- gaseous NiOF⁺, cation of: fluorooxonickel: ωB97M-V//ωB97X-D3(BJ) (remark: a ground state's spin is unsure) 2S+1 (ground state) 5
- gaseous CrF3: ωB97M-V//PBE0-D3(BJ) ground-state 2S+1 4